{"compound": "trigonal La10Ge3As3", "space_group": "P31m", "system": "neutral vacancy on the lanthanum sublattice (V_La) (next to 3 As, 3 Ge and 8 La), relative to the pure elements, supercell of 48 atoms", "method": "DFT (LDA)", "remark": "doubtful: it includes the strain energy of another functional's geometry", "formation energy [eV]": 1.7}
{"compound": "W3MoS6Te2", "space_group": "P3m1", "system": "neutral S vacancy (site 4 of 6), 36-atom cell, from the pure elements", "method": "MACE-MPA-0+D3(BJ) (machine-learned potential)", "formation energy [eV]": 3.5}
{"compound": "tetragonal PtPd9Au2", "space_group": "P4/mmm", "system": "neutral vacancy on the palladium sublattice (V_Pd) (site 3 of 4), relative to the pure elements, supercell of 24 atoms", "method": "TM", "remark": "doubtful: it includes the strain energy of another functional's geometry", "formation energy [eV]": 1.6}
{"compound": "tetragonal TiMo2Al2", "space_group": "P4/mbm", "system": "neutral boron interstitial (B_i), relative to the pure elements, supercell of 30 atoms", "method": "DFT (LDA)", "remark": "doubtful: it includes the strain energy of another functional's geometry", "formation energy [eV]": -0.2}
{"compound": "rhombohedral Mg4Pt2Ag", "space_group": "R-3m", "system": "neutral hydrogen interstitial (H_i), relative to the pure elements, supercell of 28 atoms", "method": "TM", "remark": "doubtful: it includes the strain energy of another functional's geometry", "formation energy [eV]": -0.1}
{"compound": "triclinic InGa7As2Sb6", "space_group": "P1", "system": "neutral vacancy on the arsenic sublattice (V_As) (next to 2 Ga and 2 In), relative to the pure elements, supercell of 32 atoms", "method": "DFT (LDA)", "remark": "doubtful: it includes the strain energy of another functional's geometry", "formation energy [eV]": 2.5}
{"compound": "Hf3S2SeTe3", "space_group": "Cm", "system": "neutral Te-on-S antisite (site 2 of 2), 27-atom cell, from the pure elements", "method": "DFT-r2SCAN", "remark": "doubtful: it includes the strain energy of another functional's geometry", "formation energy [eV]": 1.3}
{"compound": "monoclinic GaAlS2Se", "space_group": "Cm", "system": "neutral vacancy on the sulfur sublattice (V_S) (2-fold site), relative to the pure elements, supercell of 30 atoms", "method": "DFT-r2SCAN", "formation energy [eV]": 2.2}